Simulation summary

Within Boltzmann equation in r²SCAN+U, cubic AlCr4NaO8 (F-43m) (temperature: 300) (remark: without scattering by spins) is found to have an average lattice thermal conductivity at 300 K from the Boltzmann transport equation with r2SCAN+U of 24.75 W m-1 K-1, a smallest principal value of the r2SCAN+U lattice thermal conductivity tensor at 300 K of 24.7 W m-1 K-1 and a κ_lat anisotropy ratio (max/min) at 300 K from BTE calculations using r2SCAN with a Hubbard U correction of 1.00. Cu3WO6 (Pa-3) (temperature: 300) was studied in Boltzmann equation in r²SCAN+U (remark: without scattering by spins), where its average lattice thermal conductivity at 300 K from the Boltzmann transport equation with r2SCAN+U equals 1.58 W m-1 K-1, its lattice thermal conductivity along the least conductive direction at 300 K (BTE, r2SCAN+U) equals 1.58 W m-1 K-1 and its κ_lat anisotropy ratio (max/min) at 300 K from BTE calculations using r2SCAN with a Hubbard U correction equals 1.00. Within Boltzmann equation in r²SCAN+U, rhombohedral MoNaO2 (R-3m) (temperature: 300) (remark: without scattering by spins) is found to have an average lattice thermal conductivity at 300 K from the Boltzmann transport equation with r2SCAN+U of 19.59 W m-1 K-1, a smallest principal value of the r2SCAN+U lattice thermal conductivity tensor at 300 K of 7.41 W m-1 K-1 and a κ_lat anisotropy (most conductive over least conductive direction) at T = 300 K calculated with r2SCAN+U of 3.5. NiAu3O6 (C2/c) (temperature: 300, grain: 50) was studied in Boltzmann equation in r²SCAN+U (remark: without scattering by spins), where its average lattice thermal conductivity at 300 K from the Boltzmann transport equation with r2SCAN+U equals 16.66 W m-1 K-1, its lattice thermal conductivity along the least conductive direction at 300 K (BTE, r2SCAN+U) equals 15.14 W m-1 K-1, its κ_lat anisotropy ratio (max/min) at 300 K from BTE calculations using r2SCAN with a Hubbard U correction equals 1.19 and its average lattice thermal conductivity at 300 K for a grain size of 50 nm (r2SCAN+U) equals 5.8 W m-1 K-1. 2H-CuO2Y (P63/mmc) (temperature: 300) was studied in Boltzmann equation in r²SCAN+U, where its average lattice thermal conductivity at 300 K from the Boltzmann transport equation with r2SCAN+U equals 22.46 W m-1 K-1, its smallest principal value of the r2SCAN+U lattice thermal conductivity tensor at 300 K equals 19.6 W m-1 K-1, its κ_lat anisotropy ratio (max/min) at 300 K from BTE calculations using r2SCAN with a Hubbard U correction equals 1.44, its mean relative phonon linewidth at 300 K (BTE, r2SCAN+U) equals 1.56 % and its relative contribution of phonon coherences to the lattice thermal conductivity at 300 K (BTE, r2SCAN+U) equals 0.69 %. Within Boltzmann equation in r²SCAN+U, tetragonal Ba2CuO6U (I4/m) (temperature: 300) (remark: without scattering by spins) is found to have an average lattice thermal conductivity at 300 K from the Boltzmann transport equation with r2SCAN+U of 2.16 W m-1 K-1, a smallest principal value of the r2SCAN+U lattice thermal conductivity tensor at 300 K of 1.88 W m-1 K-1 and a κ_lat anisotropy (most conductive over least conductive direction) at T = 300 K calculated with r2SCAN+U of 1.2. spinel manganese ferrite (temperature: 300, grain: 50) was studied in Boltzmann equation in r²SCAN+U (remark: without scattering by spins), where its average lattice thermal conductivity at 300 K from the Boltzmann transport equation with r2SCAN+U equals 17.48 W m-1 K-1, its lattice thermal conductivity along the least conductive direction at 300 K (BTE, r2SCAN+U) equals 17.48 W m-1 K-1, its κ_lat anisotropy ratio (max/min) at 300 K from BTE calculations using r2SCAN with a Hubbard U correction equals 1.00 and its average lattice thermal conductivity at 300 K for a grain size of 50 nm (r2SCAN+U) equals 6.2 W m-1 K-1. rhombohedral AuFeO2 (R-3m) (temperature: 300, grain: 50) was studied in Boltzmann equation in r²SCAN+U (remark: without scattering by spins), where its average lattice thermal conductivity at 300 K from the Boltzmann transport equation with r2SCAN+U equals 21.71 W m-1 K-1, its lattice thermal conductivity along the least conductive direction at 300 K (BTE, r2SCAN+U) equals 16.75 W m-1 K-1, its κ_lat anisotropy ratio (max/min) at 300 K from BTE calculations using r2SCAN with a Hubbard U correction equals 1.89 and its average lattice thermal conductivity at 300 K for a grain size of 50 nm (r2SCAN+U) equals 9.1 W m-1 K-1. Within Boltzmann equation in r²SCAN+U, tetragonal CaO9V4 (P4/n) (temperature: 300) (remark: without scattering by spins) is found to have an average lattice thermal conductivity at 300 K from the Boltzmann transport equation with r2SCAN+U of 8.37 W m-1 K-1, a smallest principal value of the r2SCAN+U lattice thermal conductivity tensor at 300 K of 4.41 W m-1 K-1 and a κ_lat anisotropy (most conductive over least conductive direction) at T = 300 K calculated with r2SCAN+U of 2.3. Within Boltzmann equation in r²SCAN+U+rVV10, orthorhombic molybdenum oxytrifluoride (Imm2) (temperature: 300) (remark: without scattering by spins) is found to have an average lattice thermal conductivity at 300 K from the Boltzmann transport equation with r2SCAN+U of 3.95 W m-1 K-1, a lattice thermal conductivity along the least conductive direction at 300 K (dispersion-corrected r2SCAN+U) of 2.02 W m-1 K-1 and a κ_lat anisotropy ratio (max/min) at 300 K from BTE calculations using r2SCAN with a Hubbard U correction of 3.40. hexagonal LaO6RuTi (P6322) (temperature: 300) was studied in Boltzmann equation in r²SCAN+U (remark: without scattering by spins), where its average lattice thermal conductivity at 300 K from the Boltzmann transport equation with r2SCAN+U equals 5.74 W m-1 K-1, its lattice thermal conductivity along the least conductive direction at 300 K (BTE, r2SCAN+U) equals 5.59 W m-1 K-1 and its κ_lat anisotropy ratio (max/min) at 300 K from BTE calculations using r2SCAN with a Hubbard U correction equals 1.04. Within Boltzmann equation in r²SCAN+U, brannerite-type CdV2O6 (C2/m) (temperature: 300) is found to have an average lattice thermal conductivity at 300 K from the Boltzmann transport equation with r2SCAN+U of 4.37 W m-1 K-1, a smallest principal value of the r2SCAN+U lattice thermal conductivity tensor at 300 K of 2.73 W m-1 K-1, a κ_lat anisotropy (most conductive over least conductive direction) at T = 300 K calculated with r2SCAN+U of 2.6, an average frequency-normalised phonon broadening at 300 K at the r2SCAN+U level of 3.1 % and a relative contribution of phonon coherences to the lattice thermal conductivity at 300 K (BTE, r2SCAN+U) of 10.23 %.